Within MACE-MPA-0+D3(BJ) (machine-learned potential), CuC4NH3I in P-1 is found to have an energy of formation of -0.11 eV/atom.